First-principles data

1. monoclinic GeSi2N4 [Pm, #6]: HSE03 calculated band gap 5.03 eV
2. intermetallic MgAg2Cu, (110)-cut slab, approximately 11 Å thick, with Li on the outermost Ag sites: GGA-PBEsol calculated band gap 0.00 eV
3. TaOsSb [F-43m], (110) surface, 10.9 Å film: PET-MAD-S 1.6+D3(BJ) (machine-learned potential) surface energy 2.49 J/m²
4. orthorhombic cesium mercury gallium selenide CsHg2GaSe4 [I222, #23]: MS0 (remark: doubtful: it includes the strain energy of another functional's geometry) energy of formation -0.66 eV per atom
5. tetragonal ordered Hf2.5Ti0.5Rh2 [P4/mmm, #123]: MVS density of states within about 0.2 eV of the Fermi level 0.771 states/eV per atom
6. orthorhombic intermetallic Au4Cu3In [Fmmm, #69]: SevenNet-l3i5 (machine-learned potential) (remark: doubtful: it relaxed to a cell whose proportions differ from the given one's by over 8%) volume 16.3 Å³ per atom
7. monoclinic intermetallic Pd2Cu2Sn [C2/m, #12]: HSE density of states within about 0.2 eV of the Fermi level 0.298 states/eV per atom
8. trigonal cesium cadmium thallium chloride CsCdTlCl6 [P312, #149], neutral Kr interstitial, 27 atoms/cell: DD-r2SCANH calculated widest gap near the Fermi level 5.653 eV, calculated gap between filled and empty levels 5.653 eV
9. cubic intermetallic NbCo5 [F-43m, #216], Zr-on-Nb substitution, on 1 of 4 sublattice sites: PBEsol+SOC density of states within about 0.4 eV of the Fermi level 1.437 states/eV per atom, net spin moment of the cell 24.02 μB, largest spin moment on one atom 1.607 μB, largest orbital moment on one atom, in size 0.090 μB
10. tetragonal titanium niobium oxide TiNbO4(110) surface [I4_1md, #109], 9.4 Å thick: DFT-LDA calculated smallest direct gap 0.373 eV
11. trigonal zinc carbide ZnC [P-3m1, #164], neutral missing C atom, 36 atoms/cell: r2SCAN+D3(BJ) (remark: doubtful) density of states within about 0.4 eV of the Fermi level 0.200 states/eV per atom
12. LaBr2, Cl substituting for Br in a sheet, 1 in 24: WC calculated gap between filled and empty levels 0.000 eV
13. tetragonal platinum germanide Pt8Ge(110) surface [I4/mmm, #139], 11.7 Å thick: PET-MAD-S 1.6 (machine-learned potential) surface energy 1.97 J/m²
14. VTe2 [R3m], sheet, 4 layers: DFT-LDA net moment 0.21 μB per atom
15. tetragonal Cd4O2TeSe [I-4, #82]: r²SCAN volume 22.9 Å³ per atom
16. monoclinic ordered Hf0.5Zr1.25Ti0.25CN [C2/m, #12]: GGA-PBEsol density of states within about 0.4 eV of the Fermi level 0.299 states/eV per atom, shear modulus (Hill average) 182.1 GPa, Young's modulus (Hill average) 441.3 GPa, highest zone-centre vibration of the computed cell 672.0 cm⁻¹, energy of mixing from HfTi3C2N2 and HfZr3C2N2 in the R-3m structure 22.59 meV/atom, Poisson's ratio (Hill average) 0.211
17. hexagonal Ta4SnC2As [P-6m2, #187], neutral missing C atom, 32 atoms/cell: optB88-vdW density of states within about 0.4 eV of the Fermi level 0.395 states/eV per atom
18. tetragonal CaFePN [P4/nmm, #129]: r²SCAN density of states within about 0.2 eV of the Fermi level 0.274 states/eV per atom, shear modulus (Hill average) 88.55 GPa, Young's modulus (Hill average) 221.3 GPa, elastic constant C11 238.0 GPa, elastic constant C12 107.1 GPa, elastic constant C13 86.03 GPa
19. InGa3 [I4/mmm]: r²SCAN volume 20.1 Å³ per atom
20. half-Heusler ZrIrAs(110) surface, 4.3 Å thick: r2SCAN+SOC (remark: doubtful: it includes the strain energy of another functional's geometry) surface energy 1.78 J/m²
21. monoclinic Ga6PSb5 [Pm, #6], neutral missing Sb atom (site 2 of 5), 24 atoms/cell: GGA-PBEsol density of states within about 0.4 eV of the Fermi level 0.144 states/eV per atom
22. CsRb3Cd2Sn2 [Pm], neutral Cs-on-Rb antisite (site 1 of 3), 32-atom cell: r²SCAN mean outward shift of the defect site's first shell of neighbours 0.020 Å, largest shift of a host atom 0.131 Å
23. monoclinic tin selenide Sn3Se4 [C2/m, #12]: SevenNet-0 (machine-learned potential) volume 29.0 Å³ per atom
24. hexagonal Mn3Ge [P63/mmc], Ni substituting for Ge, 1 in 6: GGA-PBEsol density of states within about 0.4 eV of the Fermi level 1.250 states/eV per atom, spin polarisation near the Fermi level 36.27 %, net spin moment of the cell 18.56 μB, largest spin moment on one atom 1.566 μB
25. D0c Pt3Al, Na-on-Al substitution, on 1 of 8 sublattice sites: r²SCAN lattice constant a 5.517 Å, lattice constant c 7.778 Å, mean distance from the doped site to its 12 nearest neighbours 2.807 Å, change in volume per atom 0.307 %
26. CuH6N2Br [C2/c], Zn substituting for Cu, 1 in 4: rVV10 calculated widest gap near the Fermi level 1.617 eV, calculated gap between filled and empty levels 0.000 eV
27. monoclinic platinum telluride PtTe5 [P2/m, #10]: HSE density of states within about 0.4 eV of the Fermi level 0.197 states/eV per atom
28. monoclinic Sn3Ge4Se2Te5 [Cm, #8], Ga-on-Sn substitution (site 2 of 3), on 1 of 9 sublattice sites: r²SCAN (remark: doubtful: it includes the strain energy of another functional's geometry) substitution energy 0.03 eV
29. orthorhombic intermetallic Ti6V6Mn2Cu [Fmmm, #69]: HISS (remark: doubtful: it includes the strain energy of another functional's geometry) energy of mixing from Ti2V2Mn and Ti2V2Cu in the I4/mmm structure 24.09 meV/atom
30. IrPdZnSn [I-4m2], neutral Ir vacancy, 32-atom cell, from the pure elements: HSE (remark: doubtful: it includes the strain energy of another functional's geometry) defect formation energy 0.93 eV
31. orthorhombic scandium nickel silicide Sc2Ni2Si [Immm, #71], Ga-on-Si substitution, with 16.7% gallium: HSE density of states within about 0.4 eV of the Fermi level 0.459 states/eV per atom
32. hexagonal sodium peroxide [P6_3/mmc, #194], neutral missing Na atom (site 2 of 2), 32-atom supercell, O-rich conditions: SevenNet-l3i5 (machine-learned potential) defect formation energy -0.14 eV